Simulation summary

formula; space group; case; theory; remark; result
elementary step CCCC_ad → 2 C2_ad on Si-terminated Mo3Si(110); -; -; RPBE//rev-vdW-DF2; -; activation energy from the adsorbed reactant 1.07 eV
Ba-substituted perovskite SrTiO3 (4 Ba on Sr sites per 8 formula units); -; one quasi-random cell, (001) film at +3% biaxial strain, space group Ama2, pseudocubic axes a ≤ b; LDA; "the same calculation in r2SCAN+rVV10 missed its lab check; for one orientation of the dopants; the cell is polar, so this may be a frozen ferroelectric's response; r2SCAN+rVV10 missed a lab check of how strain shifts anatase's soft mode; omits the quantum motion that keeps real SrTiO3 non-polar"; "soft-mode frequency along the a axis 136 cm⁻¹; soft-mode frequency along the b axis 136 cm⁻¹; soft phonon frequency for polarization along c 148 cm⁻¹; Δε_soft/ε_ion along a 0.18; fractional soft-mode contribution to ε_ion along b 0.18; soft-mode share of the c-axis lattice permittivity 0.25"
Ti2AlN; P6_3/mmc; glide on (0001) with slip vector 1/3[11-20], interplanar spacing 2.24 Å at the slip plane; r²SCAN; not checked against measurements; "unstable stacking energy, atoms relaxed only perpendicular to the fault plane 1767 mJ/m²; fraction of the full slip at which the generalized stacking fault energy peaks, relaxed only along the normal 0.5; maximum restoring stress, relaxation along the plane normal only 18.08 GPa"
GaSb; F-43m; Bi on Sb's site at the intrinsic stacking fault on (111), charge 0; PBEsol on r2SCAN geometries; not checked against measurements; "E_seg at the site nearest the fault plane, negative for binding -0.003 eV; minimum segregation energy among sites near the fault, negative if attractive -0.007 eV"
decomposition of chemisorbed or physisorbed AlH(CH3)Cl to surface-bound AlH(CH3) and Cl on Al/Ir-terminated IrAl(110); -; -; harmonic transition-state theory on RPBE//rev-vdW-DF2; -; log10 γ at 300 °C, γ = reaction probability per gas-surface collision 0.0
HF on GaN(0001), top Ga atoms three-quarters OH-terminated and one-quarter H2O-terminated; -; molecularly adsorbed at 0.95 per nm²; r2SCAN+rVV10; "the slab has an unscreened polarization field; the surface is metastable, as it has a lower form"; "length of the shortest adsorbate-to-surface H-O bond 1.26 Å; shortest donor-H-to-acceptor distance in F-H···O hydrogen bonds from the adsorbate 1.26 Å; largest change in F-H bond length on adsorption 0.162 Å"
gaseous BMeCl2; -; name: dichloro(methyl)borane; ωB97M-V//ωB97X-D3(BJ); -; energy change on structural relaxation of the cation after vertical ionization -0.57 eV
Si; Fd-3m; C interstitial at the 90° Shockley partial dislocation, Burgers vector 1/6⟨112⟩, line along ⟨110⟩, glide plane (111), core structure: glide set, with the single-period reconstruction, one defect per 15.4 Å of line; HSE06 on r2SCAN geometries; not checked against measurements; "equilibrium charge state q at the dislocation core for E_F = E_VBM + E_g/2 0.00 e; lowest-formation-energy charge state in the bulk crystal, E_F at midgap 0.00 e; core-site defect level (0/-1) above bulk E_v 0.72 eV; core-site defect level (-1/-2) above bulk E_v 0.90 eV; charge transition level ε(+1/0) in the bulk, relative to the VBM 0.32 eV; charge transition level ε(0/-1) in the bulk, relative to the VBM 1.02 eV"
CrB-type ZrAl; -; -; PBEsol + Boltzmann transport; the same calculation in r2SCAN missed its lab check; "electrical resistivity due to phonon scattering at 295 K, current along a 20.2 uOhm cm; electrical resistivity due to phonon scattering at 295 K, current along b 56.4 uOhm cm; ρ_ph along the c axis at 295 K 46.2 uOhm cm; direction-averaged phonon-limited resistivity at 295 K 33.8 uOhm cm"
Al–ligand bond cleavage on Al-terminated Al3Ti(110) (Al(CH3CH(CH2)CH3)Br* → AlBr* + CH3CH(CH2)CH3*); -; -; RPBE//rev-vdW-DF2; -; activation energy from the adsorbed reactant 0.49 eV
beta-Ga2O3; -; Cl interstitial defect, in the lowest-energy configuration along its migration path; GGA-PBEsol; "a rival form or path lies close; not checked against measurements"; "relaxation volume of the defect with charge +1, electron chemical potential at the VBM 19.2 Å^3; relaxation volume of the defect with charge +1, electron chemical potential at the CBM 26.5 Å^3"
amorphous indium gallium zinc oxide with an atomic ratio of In:Ga:Zn = 2:1:1; -; "Ga atom (bonded to 4 O; 3.01 Å from the defect) at an O vacancy holding two H (charge +2; as one H on metal and a hydroxyl; the missing O was bonded to 1 In, 1 Ga and 2 Zn; nearest metals In at 1.8 Å, Zn at 2.0 Å, Zn at 2.2 Å, Ga at 2.4 Å and Zn at 3.6 Å)"; r²SCAN; "such values missed their lab check; a learned potential made the glass; the sign means little, as η is near 1"; "nuclear quadrupole coupling constant C_Q of ⁷¹Ga -8.9 MHz; quadrupole asymmetry parameter η 0.95"
the reaction SiFN(CH3)2* → N(CH3)2* + SiF* on Si-terminated hexagonal MoSi2(10-11); -; -; harmonic transition-state theory on r2SCAN+rVV10//rev-vdW-DF2; "the same calculation in rev-vdW-DF2 missed its lab check on barriers; no saddle was found on the path"; "log10 of the forward rate constant in s⁻¹ at 200 °C 8.1; log10 of the forward rate constant in s⁻¹ at 300 °C 9.2; log10 of the forward rate constant in s⁻¹ at 400 °C 9.9; log10 of the reverse reaction rate per site in s⁻¹ at unit coverages and 300 °C 8.7"
amorphous indium-zinc oxide (1:5 In:Zn); -; "O atom (bonded to 1 In and 3 Zn; 3.91 Å from the defect) at interstitial H (charge +1; as a hydroxyl; nearest metals Zn at 2.5 Å, Zn at 2.5 Å, Zn at 2.6 Å, Zn at 2.7 Å and Zn at 2.8 Å)"; r²SCAN; "such values missed their lab check; a learned potential made the glass; includes a lasting rearrangement of the glass"; "C_Q(¹⁷O) 1.96 MHz; quadrupole asymmetry parameter η 0.78"
bare, unpassivated NiSi(010) (space group No. 62, Pnma setting, b shortest); -; O atom (bonded to 2 Si of the surface) of reacted O3 (split into O (on Si) and 2 × O (on Ni and Si)), coverage 0.89 × 10¹⁴ cm⁻²; r2SCAN ΔSCF on r2SCAN+rVV10 geometries; "not checked against measurements; the thin slab distorts; the surface is metastable, as it has a lower form; other products may be lower"; "shift in the oxygen 1s binding energy with respect to oxygen bonded to oxygen in gaseous O3, once the adsorbate-free surface's work function is added -6.59 eV; initial-state contribution to the O 1s core-level shift relative to O bonded to O in gas-phase O3 (work function of the adsorbate-free surface added) -2.70 eV; O 1s final-state shift with respect to O bound to O in gas-phase O3 after addition of the adsorbate-free substrate's work function -3.89 eV"
the gas-phase reaction SiCl(CH3)3 → SiCl(CH2)(CH3)2 + H; -; -; rev-vdW-DF2//PBE0-D3(BJ); not checked against measurements; enthalpy change for the reaction at 298 K 424.1 kJ/mol
gaseous Et2S; -; name: diethyl sulfide; PBE0-D3(BJ)//ωB97X-D3(BJ); -; "first vertical ionization energy 8.30 eV; adiabatic ionization energy 8.15 eV"
an isolated pair of neutral S and Ta atoms; -; lowest electronic state found, head-on collision, by centre-of-mass energy; scalar-relativistic r2SCAN; not checked against measurements; "apsis of the collision at 1000 eV 0.577 Å; apsis of the collision at 3000 eV 0.4082 Å"
HfO2 in the tetragonal P42/nmc structure with Ca replacing 6.25% of the cations, charge-balanced by vacancies on 3.12% of the O sites; -; epitaxially strained to the (111) plane of the polar phase at +2% biaxial strain, in its own lowest-energy orientation, single Hf30Ca2O62 SQS; r2SCAN+rVV10; "not checked against measurements; the tetragonal cell is distorted, and is tetragonal only on average"; average high-frequency dielectric constant ε_∞ 4.62
Mo2N; I4_1/amd; random distribution of Si on the Mo sublattice, concentration 9% on the molybdenum sublattice, 6.2 per 100 sites overall; r2SCAN on PBEsol geometries; "the perfect host distorts too; even the perfect host changes shape in PBEsol, so it may not keep this structure; a cell changed shape, which a film might not allow"; "rough proportion of the projected density of states (PDOS) at the Fermi energy due to molybdenum 93 %; rough proportion of the projected density of states (PDOS) at the Fermi energy due to nitrogen 6 %; rough proportion of the projected density of states (PDOS) at the Fermi energy due to silicon 1 %"
pristine β-Si3N4(10-10); -; etch step Cl2(g) → Cl (on 1 N) + Cl (on 1 Si), with the surface's N-Si parted (Cl2 breaking its Cl-Cl bond), 1.32 nm² supercell; r2SCAN+rVV10; -; "highest occupied orbital energy of the initial slab on the absolute vacuum scale -5.13 eV; slab conduction band minimum (CBM) including surface states, relative to vacuum, before reaction -3.27 eV; Δμ_z per cell (surface with adsorbed products − initial surface, z pointing out of the surface) 0.05 e Å"
zincblende AlP; -; S atom occupying a P lattice site; r²SCAN; -; Q_Bader(S), q = +1 -1.66 e
Sr3Ti2O7 in the Ruddlesden-Popper structure; -; (001)-oriented single-domain I4/mmm film, misfit strain u_m = 0%, parent RP axes ordered a ≤ b, 0 K, fixed-strain boundary conditions; LDA; the same calculation in r2SCAN+rVV10 missed its lab check; "orientationally averaged static dielectric constant 89.9; static k value in the film thickness direction 27.0; zero-frequency relative permittivity along a 121; total (electronic + ionic) dielectric constant along b 121; static permittivity ε_c 27.0"
amorphous Al2O3 with 7.2 OH per nm²; -; reaction O-H* + PH2(tBu) → O-PH(tBu)* + H2 (PH2(tBu) = (tert-butyl)phosphine), 1.11 nm² cell, gas at 10 Pa; transition-state theory on ωB97M-V//r2SCAN+rVV10; "r2SCAN+rVV10 missed its lab check on sticking probabilities; a lower path may exist; one patch of a glass that a learned potential made; the slab has a lower form; with estimated vibrations"; "log10 of the net rate per site in s⁻¹ at 150 °C, ignoring competing reactions -21.7; log10 of the net rate per site in s⁻¹ at 250 °C, ignoring competing reactions -17.8; log10 of the net rate per site in s⁻¹ at 350 °C, ignoring competing reactions -15.2; log10 of the net rate per site in s⁻¹ at 450 °C, ignoring competing reactions -13.2"